{"formula": "Br1 Cl5 Hg4 I2", "sg": "Fmm2", "xc": "PBEsol+D3(BJ)", "remark": "doubtful: it includes the strain energy of another functional's geometry", "energy of mixing from Hg2Br3I and Hg2Cl3I in the Pmm2 structure [meV/atom]": 4.041}